Computed values

adsorbed cyclo-CCHCH2CHCHCHCHCH on the (111) surface of copper
functional: optB88-vdW//rev-vdW-DF2
remark: the same calculation in rev-vdW-DF2 missed its lab check
E_form using CH4 gas and H2 gas as references: 9.69 eV

exchange equilibrium [Sn(OH)6]^2- + C2H4O2 <=> [Sn(C2H3O2)(OH)5]^2- + H2O in aqueous medium, ligand, in any protonation state: acetate
functional: PBE0-D3(BJ)/SMD//B3LYP-D4 with no outer waters
remark: not checked against measurements, and ωB97M-V/SMD's mean absolute error on binding constants is 8.1 log units
logarithm of the equilibrium constant (log_10 K) at 25 °C: 5.8

SiClF2 adsorbed on NiSi(111) exposing both Ni and Si atoms
functional: rev-vdW-DF2
remark: this method missed its lab check
E_form using HF, SiH4, HCl and H2 gases as references: -4.28 eV

a bilayer of MoSSe (S-Mo-Se from the bottom) on WSe2 in AbA BaB stacking, sites lettered from the bottom, anions in capitals, strained to a common lattice
functional: rev-vdW-DF2
remark: not checked against measurements
dipole potential step (upper vacuum relative to lower vacuum): 599.7 mV
interlayer shear mode frequency in the rigid-layer approximation: 17.7 cm⁻¹
layer-breathing phonon frequency with the layers treated as rigid: 31.3 cm⁻¹

isolated slab with 5 metal-atom layers built from bulk ferroelectric Pca21 HfO2 in the (111) orientation, P ∥ c, 2 H2O(ads) per face, 45 Å² cell
functional: r2SCAN on r2SCAN+rVV10 geometries
remark: not checked against measurements
energy of the parent bulk crystal relative to the bulk monoclinic (P21/c) phase: 61.7 meV per cation

wurtzite aluminium nitride, Li-for-Al substitution adjacent to a missing N atom, lowest-energy structure taken separately for each charge
functional: DD-r2SCAN
remark: not checked against measurements
lowest eigenvalue of the elastic dipole tensor in charge state 0 (positive for lattice expansion): 3.9 eV
P_2 (q = 0), elastic dipole tensor eigenvalue with P_1 ≤ P_2 ≤ P_3 (positive for expansion): 6.2 eV
elastic dipole tensor, max. principal value (q = 0, > 0 for expansion): 7.0 eV

gaseous SeHBr⁺, doublet, cation of: bromohydridoselenium
functional: ωB97X-D3(BJ)
r(Se-H): 1.479 Å
r(Se-Br): 2.202 Å
Br–Se–H interatomic angle: 96 °

the gas-phase ion-pair formation e⁻ + CHFCl2 → CHFCl⁺ + Cl⁻ + e⁻
functional: B2GP-PLYP-D3(BJ)//ωB97X-D3(BJ)
remark: not checked against measurements
0 K thermochemical threshold energy: 8.22 eV